DFT results

When an F atom (bonded to Mo; one of 5 alike) of intact adsorbed MoF6 on amorphous HfO2 with a surface OH density of 6.7 nm⁻² (surface coverage 0.84 nm⁻²) is calculated with PBEsol ΔSCF on r2SCAN+rVV10 geometries (remark: its lab check passed, but had no case like this; one small patch, and a learned potential made the glass; partly dissociated, with a bond stretched by over 18%; a bond of the surface opens), the core-level F 1s binding energy (from the vacuum level of the adsorbate-free surface, calibrated to one measured line) is 689.29 eV. We ran r2SCAN + Boltzmann transport on face-centred cubic copper with a clean, flat (221) surface (primitive in-plane cell) (remark: this method missed its lab check) and found that its diffuseness 1 - p of electron scattering (share of drift momentum lost, 0 if specular) is 0.322, its added resistivity times thickness per surface of a thick film (averaged over current directions) is 3.95 μΩ cm nm, its added resistivity times thickness per surface of a thick film (current along [1-10]) is 1.69 μΩ cm nm, its added resistivity times thickness per surface of a thick film (current along [11-4]) is 6.22 μΩ cm nm, its diffuseness 1 - p of electron scattering (share of drift momentum lost, 0 if specular) (before relaxation) is 0.320 and its added resistivity times thickness per surface of a thick film (if it were fully diffuse) is 12.28 μΩ cm nm. We ran PBE0-D3(BJ) on the gas-phase reaction Te(NMe2)2 → Te(NMe2) + NMe2 and found that its Te-N distance to the leaving ligand in the reactant is 2.005 Å, its total Wiberg-Mayer bond order to the leaving ligand is 0.88, its relaxed force constant of the bond that breaks is 250 N/m, its Bader charge on the leaving ligand in the reactant is -0.46 e and its electronic dissociation energy to unrelaxed fragments is 186 kJ/mol. When an O vacancy near the interface of amorphous HfO2 on amorphous InGaZnO4 (2.0 Å into the amorphous InGaZnO4 from interface 2, total charge +1, reaction: H in the O vacancy → the vacancy + H on a nearby anion) is calculated with hybrid DFT (HSE06) (remark: one path at one site in one model; the reactants have a lower arrangement; not checked against measurements), the forward barrier is 1.17 eV and the reaction energy (final less initial state) is -0.46 eV. We ran PBEsol ΔSCF on r2SCAN+rVV10 geometries on a C atom (bonded to O and Co; one of 2 alike) of intact adsorbed Co(CO)3(NO) on clean (010)-oriented NiSi surface (Pnma convention, b shorter than a and c) (surface coverage 0.89 nm⁻²) (remark: its lab check passed, but had no case like this; the thin slab distorts; the surface is metastable, as it has a lower form; partly dissociated, with a bond stretched by over 18%; a bond of the surface opens) and found that its core-level C 1s binding energy (from the Fermi level, calibrated to one measured line) is 286.40 eV. When Pca2₁ HfO2 with 3.12% Ba on cation sites, compensated by vacancies on 1.56% of O sites (0 GPa, one Hf31BaO63 quasirandom supercell, spatially uniform +P to −P switching, cross-plane oxygen motion through Pbcm) is calculated with r2SCAN+rVV10 (remark: not checked against measurements), the switching barrier is 158.1 meV per formula unit, the energy of the reversed state relative to the start, with the dopants left in place is -0.1 meV per formula unit and the spontaneous polarization (half the charge switched along c) is 64.8 μC/cm². We ran rev-vdW-DF2 on r2SCAN+rVV10 geometries on one CH4 molecule in amorphous Si36N22C28H54 (SiCN:H, [H] = 39 at.%) (bottleneck of one simulation box, ring composition Si12C5N7, nearest atom of the unperturbed glass 1.4 Å from the center, minimum guest–host separation r(H···H) = 1.85 Å) (remark: not checked against measurements; the glass is a bond-switching model) and found that its barrier to permeation (highest point of the easiest path through the glass, relative to the free gas) is 1.88 eV and its barrier to diffusion (highest point of the easiest path through the glass, relative to the lowest site) is 2.26 eV. When the gas-phase dissociation ZnH(NHtBu) → ZnH + NHtBu is calculated with B2GP-PLYP-D3(BJ)//ωB97X-D3(BJ) (remark: not checked against measurements), the bond dissociation energy at 0 K is 3.40 eV.